Computed values

When a surface Rh atom (bonded to 9 Rh, and to C of the adsorbate; 0.1 Å above the adsorbate-free surface's top heavy atom; one of 5 alike) beside intact adsorbed dicobalt hexacarbonyl tert-butylacetylene on pristine rhodium (111) substrate (surface concentration Γ = 1.01 nm⁻²) is calculated with r2SCAN ΔSCF on r2SCAN+rVV10 geometries (remark: its lab check passed, but had no case like this; partly dissociated, with a bond stretched by over 18%; at best metastable, as a reacted form is lower), the Rh 3d5/2 BE (vs. EF, one-point calibration to experiment) is 307.24 eV, the rhodium 3d5/2 core-electron binding energy shift (ΔCEBE) from the same level in the substrate is 0.02 eV, the Rh 3d5/2 initial-state shift vs. the substrate line is -0.26 eV and the final-state component of the Rh 3d5/2 CLS (referenced to the substrate line) is 0.28 eV.